DFT results

Calculations on gold indium antimonide (Au3In2Sb) (space group C2/m) with DFT-PBEsol yield a V/N of 21.0 A^3/atom.

Calculations on europium nickel antimonide (EuNiSb) (space group Pnma) with PBE+U yield a V/N of 22.4 A^3/atom.